Calculated properties

TaMoTe₄ (tantalum molybdenum telluride), 2D form by r2SCAN+rVV10 → density of states N(E) averaged over approximately EF ± 0.2 eV 0.638 states/eV per atom
Sr2TiSnO6 [I4/m], +1% uniaxial strain along [001] by GGA-PBE (remark: doubtful) → orientationally averaged effective hole mass (harmonic average) 1.786 m_e
Ga₂AlPAs₂ [#156] by GGA-PBEsol (remark: without LO-TO splitting) → highest optical phonon frequency at Γ 411 1/cm
CrFeNi₂ intermetallic [#47], -0.8% biaxial strain in the (001) plane by GGA-PBE → magnetization M 0.00 μB/atom
gallium phosphide, +1.6% biaxial strain in the (001) plane by GGA-PBE → D_calc 3.939 g/cm^3, average nearest-neighbour interatomic distance 2.398 Å, minimum first-shell distance around P 2.398 Å, longest P–neighbour distance in the first coordination sphere 2.398 Å, out-of-plane strain ε⊥ for the (001) orientation -1.338 % [experiment: unstrained GaP (cubic -43m, F-43m): density 4130 kg/m³]
ordered Sn₀.₅Si₀.₅O₂ [#150] by LDA → orientationally averaged effective hole mass (harmonic average) 1.403 m_e
Sc4GaN5 [R-3m] by MACE-MPA-0+D3(BJ) (machine-learned potential) → bulk elastic modulus 218 GPa
ordered W₀.₂₅Mo₀.₇₅Se₁.₇₅Te₀.₂₅ [#156] by GFN1-xTB (tight binding) → volume 19.6 Å³/atom
LaScSi (lanthanum scandium silicide) [#139], on the lattice of LaScGe by GGA-PBEsol → lowest zone-center optical phonon frequency (negative if imaginary) 77.38 1/cm
Hf₃Nb₃CrN₇ (hafnium niobium chromium nitride) [#8] by SevenNet-0 (machine-learned potential) → formation energy per atom -1.26 eV atom⁻¹
magnesium germanium arsenide [#122] by r2SCAN+D3(BJ) → Debye temperature ΘD from the average sound velocity 303.9 K
ordered CuTe₀.₅Se₀.₅ [#187] by GGA-PBEsol → computed VBM–CBM gap 0.00 eV